Computed values

According to LDA, a sheet of rhombohedral CrSiTe3 (R-3, rhombohedral) (1-layer) has an EA of 4.73 eV.

At the PBEsol level, orthorhombic MoW2Si6 (C222, orthorhombic) shows an E_f of -0.45 eV/atom.

According to LDA, fluorine on the sulfur site (FS) (site 2 of 3) in monoclinic Sn3TiS4Se4 (Cm, monoclinic) (substituted fraction x = 1/8) has a computed gap between the highest occupied and lowest unoccupied levels of 0.000 eV.

At the PBEsol level, rhombohedral ordered TlCl0.5Br0.5 (11-20) (R-3m, rhombohedral) (6.8 Å thick) shows a surface energy of 0.22 J m-2.

At the PBE+D3(BJ) level, a sheet of monoclinic Bi5SbTe9 (Cm, monoclinic) (number of layers: 2) shows an E_vac − E_VBM of 4.91 eV.

According to r²SCAN, the neutral hydrogen interstitial (H_i) in tetragonal ordered Si2.5Ge0.5C2 (I-4, tetragonal) (relative to the pure elements, supercell of 40 atoms) has an energy of formation of 2.02 eV.

At the HSE06 level, rhombohedral GeSb2Te4 (R3m, rhombohedral) (remark: doubtful: the step to a band edge, which was taken from another method's bands, may not hold here) shows a computed band gap E_g of 0.34 eV.

According to r²SCAN, orthorhombic NbTaAsP (Imm2, orthorhombic) has a DOS within ~0.4 eV of E_F of 0.193 states/eV per atom.

According to r²SCAN, In substituting for Zn in Zn4TeSe3 (P-43m) (1 in 16) (remark: doubtful: it includes the strain energy of another functional's geometry) has a substitution energy E_sub of 1.42 eV.

At the PBEsol+D3(BJ) level, chalcopyrite SnMgAs2 (110) (I-42d, tetragonal) (8.7 Å thick) (remark: doubtful: it includes the strain energy of another functional's geometry) shows a surface energy of 0.84 J m-2.

At the r²SCAN level, hexagonal Al5W (P6322, hexagonal) shows a unit cell dimension a of 4.865 Å and a cell parameter along the c axis of 8.824 Å.

According to PBE, monoclinic ordered Sn0.5Si0.5O2 (P21/c, monoclinic) has a unit cell dimension a of 5.332 Å, a lattice parameter b of 4.599 Å, a cell parameter along the c axis of 5.347 Å, a crystallographic density D_x of 5.754 g/cc, an average distance from each atom to its closest neighbor of 1.833 Å and a conventional unit cell angle β of 111.9 °.

At the PBE level, rhombohedral ordered AlAs0.5Sb0.5 (R3m, rhombohedral) shows an electron effective mass m* of 0.10 m_0.

At the PBEsol level, tetragonal IrK4O4 (100) (I4/m, tetragonal) (7.8 Å thick) shows a surface energy of 0.53 J m-2.

At the LDA level, a (001) film of NaAsF6 (about 8 Å thick (on the ordered crystal's own axes), with H for the outermost F) shows an E_vac − E_VBM of 8.08 eV.

According to PBEsol, monoclinic Al3Cu3Ru4 (100) (C2/m, monoclinic) (21.8 Å thick) has a surface energy of 1.54 J m-2.